crystal & case & method & remark & result \\
\hline
the aqueous cleavage of the Ge-O bond of GeH2(SiH3)-OH (a cluster model of SiGe) by H3PO4 & 3 further explicit waters, etchant at 1 mol/L, an alternative to the lowest path found, associative path & ωB97M-V/SMD//B3LYP-D4 & this method missed its lab check; rough, as a constrained structure stands in for a saddle & Gibbs energy barrier at 25 °C (largest rise from the reactants or any minimum reached first) 60.8 kJ/mol \\
aqueous oxidation of the Si-H bond of Si(OSiH3)(SiH3)(OH)-H (a cluster model of silicon with oxygen) by HO2⁻ & 3 additional explicit water molecules, 1 M etchant, stepwise oxidation & ωB97M-V/C-PCM//B3LYP-D4 & this method missed its lab check; probably too high, as this functional overestimates saddles with a long O-O bond & Gibbs energy barrier at 25 °C (largest rise from the reactants or any minimum reached first) 59.1 kJ/mol; log10 of the Eyring rate per bond in s⁻¹ (25 °C, 1 mol/L of etchant) 2.4 \\
the aqueous cleavage of the Si-N bond of Si(NH2)3-N(SiH3)2 (a cluster model of silicon nitride) by water (helped by HF) & 3 further explicit waters, etchant at 1 mol/L, associative path & r2SCAN-D4/SMD//B3LYP-D4 & this method missed its lab check; probably overstates the barrier, as another protonated group would leave first; ωB97M-V's Si-N barriers are far below those from measured etch rates & Gibbs energy barrier at 25 °C (largest rise from the reactants or any minimum reached first) 81.5 kJ/mol; log10 of the Eyring rate per bond in s⁻¹ (25 °C, 1 mol/L of etchant) -1.5 \\
HCl-mediated splitting of the Hf–O bond in the HfF$_{3}$-OSi(OH)$_{3}$ cluster model of hafnium silicate in aqueous media & via initial addition of the incoming ligand to the metal, 1 M etchant as a preformed complex, 3 added explicit waters & r2SCAN-D4/SMD//B3LYP-D4 & this method missed its lab check; the metal has fewer neighbors than in many solids, so may react far more easily than its film; the metal may hold too few waters; ωB97M-V's barriers on metals are below measured ones; forms with a further bridge, which can be much lower, were left out & Gibbs energy barrier at 25 °C (largest rise from the reactants or any minimum reached first) 28.9 kJ/mol; log10 of the Eyring rate per bond in s⁻¹ (25 °C, 1 mol/L of preassociated etchant) 7.7 \\
aqueous-phase hydrolytic Si–Br bond scission facilitated by NH$_{3}$ in the Si(SiH$_{3}$)$_{3}$–Br cluster representing a halogen-etched Si surface & explicit solvation by 3 further H2O, 1 mol dm⁻³ etchant, associative mechanism as an alternative to the lowest route found & LC-ωPBE-D3(BJ)/SMD//B3LYP-D4 & this method missed its lab check; rough, as a constrained structure stands in for a saddle & Gibbs energy barrier at 25 °C (largest rise from the reactants or any minimum reached first) 31.4 kJ/mol \\
aqueous cleavage of the Zn-O bond of Zn(OH)(H2O)2-OZn(OH)(H2O)2 (a cluster model of an oxide of In, Ga, Zn or Sn, such as IGZO or ITO) by acetic acid & 3 additional explicit water molecules, 1 M etchant, pathway in which the metal first binds the incoming group & ωB97M-V/C-PCM//B3LYP-D4 & this method missed its lab check; the metal has fewer neighbors than in many solids, so may react far more easily than its film; the metal may hold too few waters; ωB97M-V's barriers on metals are below measured ones; forms with a further bridge, which can be much lower, were left out & Gibbs energy barrier at 25 °C (largest rise from the reactants or any minimum reached first) 31.4 kJ/mol; log10 of the Eyring rate per bond in s⁻¹ (25 °C, 1 mol/L of etchant) 7.3 \\
aqueous cleavage of the Ge-Si bond of GeH-Si at a corner of a ten-atom cage cut from silicon and capped with H, as on a (111) face, with Si elsewhere (a cluster model of SiGe) by HF2⁻ & reactants plus 3 explicit H2O, etchant conc. 1 M, direct non-adduct route & ωB97M-V/SMD//B3LYP-D4 & this method missed its lab check; ωB97M-V's barriers for Ge and SiGe are far above those from measured etch rates & Gibbs energy barrier at 25 °C (largest rise from the reactants or any minimum reached first) 168.7 kJ/mol; log10 of the Eyring rate per bond in s⁻¹ (25 °C, 1 mol/L of etchant) -16.8; log10 of the second-order Eyring rate constant per bond in L mol⁻¹ s⁻¹ (25 °C, dilute limit) -16.8 \\
H$_{3}$PO$_{4}$-mediated splitting of the Al–O bond in the Al(OH)$_{2}$(H$_{2}$O)-OSi(OH)$_{3}$ cluster model of aluminum silicate in aqueous media & 3 additional explicit water molecules, 1 M etchant, pathway in which the metal first binds the incoming group & r2SCAN-D4/SMD//B3LYP-D4 & this method missed its lab check; the metal has fewer neighbors than in many solids, so may react far more easily than its film; the metal may hold too few waters; ωB97M-V's barriers on metals are below measured ones; forms with a further bridge, which can be much lower, were left out & Gibbs energy barrier at 25 °C (largest rise from the reactants or any minimum reached first) 34.1 kJ/mol; log10 of the Eyring rate per bond in s⁻¹ (25 °C, 1 mol/L of etchant) 6.8 \\
silicon oxidation by aqueous H$_{2}$O$_{2}$ in the cluster approximation (Si-Si bond of Si(SiH$_{3}$)$_{2}$(OH)-SiH$_{3}$) & 1 further explicit water, etchant at 1 mol/L, multistep oxidation & DLPNO-CCSD(T)/CBS//B3LYP-D4 plus ωB97M-V/SMD solvation & this method missed its lab check & Gibbs energy barrier at 25 °C (largest rise from the reactants or any minimum reached first) 127.2 kJ/mol; log10 of the Eyring rate per bond in s⁻¹ (25 °C, 1 mol/L of etchant) -9.5 \\
the aqueous oxidation of the Ge-H bond of Ge(GeH3)2F-H (a cluster model of germanium) by H2O2 & 3 further explicit waters, etchant at 1 mol/L, an alternative to the lowest path found, one-step oxidation & PBE0-D3(BJ)/SMD//B3LYP-D4 & this method missed its lab check; ωB97M-V's barriers for Ge and SiGe are far above those from measured etch rates & Gibbs energy barrier at 25 °C (largest rise from the reactants or any minimum reached first) 125.9 kJ/mol \\
the aqueous cleavage of the Si-O bond of Si(OSiH3)2(OH)-OSiH3 (a cluster model of SiO2) by HF with HCl & 3 further explicit waters, etchant at 1 mol/L, its parts already together, an alternative to the lowest path found, associative path & ωB97M-V/SMD//B3LYP-D4 & this method missed its lab check; a structure keeps a stray imaginary mode & Gibbs energy barrier at 25 °C (largest rise from the reactants or any minimum reached first) 63.3 kJ/mol \\
the aqueous cleavage of the Si-O bond of Si(OH)3-OZr(OH)3 (a cluster model of a silicate of Zr) by F⁻ & 3 further explicit waters, etchant at 1 mol/L, an alternative to the lowest path found, associative path & r2SCAN-D4/SMD//B3LYP-D4 & this method missed its lab check; the metal has fewer neighbors than in many solids, so may react far more easily than its film; the metal may hold too few waters; forms with a further bridge, which can be much lower, were left out & Gibbs energy barrier at 25 °C (largest rise from the reactants or any minimum reached first) 61.8 kJ/mol \\
wet-etch step in which NH$_{3}$ in water breaks the Ti-O bond of the TiO$_{2}$ cluster model Ti(OH)$_{3}$-OTi(OH)$_{3}$ & 3 additional explicit water molecules, 1 M etchant, pathway in which the metal first binds the incoming group & PBE0-D3(BJ)/SMD//B3LYP-D4 & this method missed its lab check; the metal has fewer neighbors than in many solids, so may react far more easily than its film; the metal may hold too few waters; ωB97M-V's barriers on metals are below measured ones; forms with a further bridge, which can be much lower, were left out & Gibbs energy barrier at 25 °C (largest rise from the reactants or any minimum reached first) 67.7 kJ/mol; log10 of the Eyring rate per bond in s⁻¹ (25 °C, 1 mol/L of etchant) 0.9 \\
the aqueous cleavage of the Hf-O bond of Hf(OH)3-OAl(OH)2(H2O) (a cluster model of doped or mixed HfO2) by F⁻ & 3 further explicit waters, etchant at 1 mol/L, a path on which the metal first binds the new group & ωB97M-V/C-PCM//B3LYP-D4 & this method missed its lab check; the metal has fewer neighbors than in many solids, so may react far more easily than its film; the metal may hold too few waters; ωB97M-V's barriers on metals are below measured ones; forms with a further bridge, which can be much lower, were left out & Gibbs energy barrier at 25 °C (largest rise from the reactants or any minimum reached first) 71.6 kJ/mol; log10 of the Eyring rate per bond in s⁻¹ (25 °C, 1 mol/L of etchant) 0.3 \\
aqueous-phase silicon–nitrogen bond hydrolysis assisted by H$_{3}$PO$_{4}$ in silicon nitride modeled as the Si(NHSiH$_{3}$)$_{2}$F-NHSiH$_{3}$ cluster & associative attack at 1 molar etchant, with 3 more water molecules included explicitly & ωB97M-V/SMD//B3LYP-D4 & this method missed its lab check; ωB97M-V's Si-N barriers are far below those from measured etch rates & Gibbs energy barrier at 25 °C (largest rise from the reactants or any minimum reached first, even off the path) 62.2 kJ/mol; log10 of the Eyring rate per bond in s⁻¹ (25 °C, 1 mol/L of etchant) 1.9 \\
Si–N bond cleavage in Si(CH$_{3}$)(NH$_{2}$)$_{2}$-NHSiH$_{3}$ (a cluster model of SiCN) by HF$_{2}$⁻ in aqueous solution & associative attack at 1 molar etchant, with 3 more water molecules included explicitly & ωB97M-V/SMD//B3LYP-D4 & this method missed its lab check; probably overstates the barrier, as another protonated group would leave first; ωB97M-V's Si-N barriers are far below those from measured etch rates & Gibbs energy barrier at 25 °C (largest rise from the reactants or any minimum reached first) 78.6 kJ/mol; log10 of the Eyring rate per bond in s⁻¹ (25 °C, 1 mol/L of etchant) -1.0; log10 of the second-order Eyring rate constant per bond in L mol⁻¹ s⁻¹ (25 °C, dilute limit) 3.6 \\
aqueous oxidation of the Si-Si bond of SiH-Si at a corner of a ten-atom cage cut from silicon and capped with H, as on a (111) face (a cluster model of silicon) by HO2⁻ & 3 additional explicit water molecules, 1 M etchant, stepwise oxidation & r2SCAN-D4/SMD//B3LYP-D4 & this method missed its lab check & Gibbs energy barrier at 25 °C (largest rise from the reactants or any minimum reached first) 33.7 kJ/mol; log10 of the Eyring rate per bond in s⁻¹ (25 °C, 1 mol/L of etchant) 6.9 \\
aqueous-phase Ge–O bond scission by F⁻ in the GeF$_{3}$-OSiH$_{3}$ model cluster for the oxide of SiGe & explicit solvation by 3 further H2O, 1 mol dm⁻³ etchant, associative mechanism as an alternative to the lowest route found & LC-ωPBE-D3(BJ)/SMD//B3LYP-D4 & this method missed its lab check; rough, as a constrained structure stands in for a saddle & Gibbs energy barrier at 25 °C (largest rise from the reactants or any minimum reached first) 42.5 kJ/mol \\
cleavage of the Si–O bond by aqueous F⁻ in the SiF$_{3}$-OSiH$_{3}$ cluster model of SiO$_{2}$ & associative attack at 1 molar etchant, with 3 more water molecules included explicitly & ωB97M-V/SMD//B3LYP-D4 & this method missed its lab check; rough, as its top isn't a saddle & Gibbs energy barrier at 25 °C (largest rise from the reactants or any minimum reached first) 46.1 kJ/mol; log10 of the Eyring rate per bond in s⁻¹ (25 °C, 1 mol/L of etchant) 4.7 \\
attack of aqueous F⁻, accompanied by NH$_{4}$⁺, on SiO$_{2}$ (modeled by the Si(OSiH$_{3}$)F$_{2}$-OSiH$_{3}$ cluster) with rupture of the Si–O bond & with 3 extra water molecules treated explicitly, 1 mol L⁻¹ preassembled etchant, via an associative pathway & LC-ωPBE-D3(BJ)/SMD//B3LYP-D4 & this method missed its lab check & Gibbs energy barrier at 25 °C (largest rise from the reactants or any minimum reached first) 43.3 kJ/mol; log10 of the Eyring rate per bond in s⁻¹ (25 °C, 1 mol/L of preassociated etchant) 5.2 \\
aqueous-phase silicon–nitrogen bond hydrolysis assisted by NH$_{3}$ in silicon nitride modeled as the Si(OH)$_{3}$-NHSiH$_{3}$ cluster & associative attack at 1 molar etchant, with 3 more water molecules included explicitly & PBE0-D3(BJ)/SMD//B3LYP-D4 & this method missed its lab check; ωB97M-V's Si-N barriers are far below those from measured etch rates & Gibbs energy barrier at 25 °C (largest rise from the reactants or any minimum reached first) 60.3 kJ/mol; log10 of the Eyring rate per bond in s⁻¹ (25 °C, 1 mol/L of etchant) 2.2 \\
aqueous-phase reaction of H2O with SiH$_{2}$F-SiH$_{3}$ (Si cluster model) that breaks the Si-Si bond & in pure water, 3 extra waters treated explicitly, associative pathway other than the most favorable one found & DLPNO-CCSD(T)/CBS//B3LYP-D4 plus ωB97M-V/SMD solvation & this method missed its lab check & Gibbs energy barrier at 25 °C (largest rise from the reactants or any minimum reached first) 106.3 kJ/mol \\
Si-N bond scission by aqueous HCl in SiF$_{3}$-NHSiH$_{3}$ (a model cluster for Si3N4) & 3 extra explicit H2O, [preassociated etchant] = 1 M, associative alternative to the lowest-energy path found & LC-ωPBE-D3(BJ)/SMD//B3LYP-D4 & this method missed its lab check; ωB97M-V's Si-N barriers are far below those from measured etch rates & Gibbs energy barrier at 25 °C (largest rise from the reactants or any minimum reached first) 67.2 kJ/mol \\
aqueous SiF$_{3}$-OSiF$_{3}$ + HF + H$_{3}$O⁺ reaction (Si–O cleavage, SiO$_{2}$ cluster model) & 3 extra explicit H2O, [preassociated etchant] = 1 M, associative alternative to the lowest-energy path found & PBE0-D3(BJ)/SMD//B3LYP-D4 & this method missed its lab check & Gibbs energy barrier at 25 °C (largest rise from the reactants or any minimum reached first) 51.3 kJ/mol \\